DFT results

CoGaZr₂ in P2₁/m, Nb(Zr) defect (16-fold site), 1 out of 16 / rMS-RPBEl (remark: doubtful: it includes the strain energy of another functional's geometry) / substitution energy E_sub 0.62 eV
vysotskite (PdS) in P42/m, Mo substituting for Pd (site 3 of 3), 1 in 16 / PET-OMat-S (machine-learned potential) / substitution energy E_sub 1.15 eV
HfTi5N5 in P-1, C substituting for N (site 1 of 3), 1 in 15 / HSE06 / substitution energy E_sub 1.55 eV
Ge₂Si in Pmm2, P(Si) defect (site 1 of 4), 1 out of 16 / MS-PBEl (remark: doubtful: it includes the strain energy of another functional's geometry) / substitution energy E_sub 0.55 eV
C₃Si₂Ta in Cm, Hf(Ta) defect (site 2 of 2), 1 out of 6 / PBEsol / substitution energy E_sub -0.67 eV
GeGa4Se7 in Pc, Sb substituting for Se (site 2 of 7), 1 in 28 / HSE06 / substitution energy E_sub 2.05 eV
AuPt₄Sn in P2₁/m, Ag(Pt) defect (next to 1 Au, 10 Pt and 1 Sn), 1 out of 16 / HSE06 / substitution energy E_sub -0.01 eV
Au₃GaMg₄ in P4/mmm, Sn(Ga) defect, 1 out of 4 / r²SCAN (remark: doubtful) / substitution energy E_sub 0.26 eV
Sn₃Te in P4/mmm, Pb(Sn) defect (next to 4 Sn and 2 Te), 1 out of 24 / AM05 (remark: doubtful: it includes the strain energy of another functional's geometry) / substitution energy E_sub 0.11 eV
4H-carborundum, Se(Si) defect (site 2 of 2), 1 out of 16 / MS1 (remark: doubtful: it includes the strain energy of another functional's geometry) / substitution energy E_sub 6.34 eV
Cd3Hg5Te8 in Cm, P substituting for Te (site 6 of 8), 1 in 16 / GAM (remark: doubtful: it includes the strain energy of another functional's geometry) / substitution energy E_sub 1.54 eV
NbMo5 in C2/m, Ta substituting for Nb, 1 in 6 / PBEsol / substitution energy E_sub -0.14 eV
Ti3C2Si in P63/mmc, Hf substituting for Ti (3-fold site), 1 in 24 / r²SCAN / substitution energy E_sub 0.22 eV
IrSn in P3̄m1, Zn(Sn) defect, 1 out of 18 / r²SCAN (remark: doubtful) / substitution energy E_sub 1.26 eV
molybdenum mononitride in P6₃/mmc, La(Mo) defect (site 1 of 2), 1 out of 16 / PBEsol (remark: doubtful) / substitution energy E_sub 1.22 eV
B₂Mn₂Y in I4/mmm, Al(B) defect, 1 out of 10 / PBEsol / substitution energy E_sub 1.67 eV